Calculated properties

α-cristobalite SiO2(101) with 4.9 single silanols per nm², reaction O-SiH3* + N2O → O-SiH2(OH)* + N2 (oxidant's insertion; following O-H* + SiH3(NiPr2) → O-SiH3* + HNiPr2; the grafted Si is bonded to one O of the surface), 1.63 nm² cell
functional: transition-state theory on ωB97M-V//r2SCAN+rVV10
remark: not checked against measurements
log10 of the rate coefficient in s⁻¹ for crossing the barrier out of the adsorbed state at 300 °C: -5.4
log10 of the rate coefficient in s⁻¹ for crossing the barrier out of the adsorbed state at 400 °C: -2.7

amorphous InGaZnO4 of low density (5.24 g/cm³), interstitial H (charge 0; as H on metal; nearest metals In at 2.3 Å, Ga at 3.1 Å, In at 3.1 Å, Zn at 3.2 Å and In at 3.2 Å)
functional: LAK on r2SCAN geometries
remark: not checked against measurements; a learned potential made the glass; this form is never the stable one in HSE06
root-mean-square width of the entire electron spin resonance spectrum arising from indium, gallium and hydrogen hyperfine interactions: 34.9 mT
standard deviation of the full EPR spectrum due to In, Ga and H hyperfine splittings excluding the largest-contributing nucleus: 22.8 mT
participation ratio (PR) of the spin density as a fraction of a roughly 170-atom cell: 0.019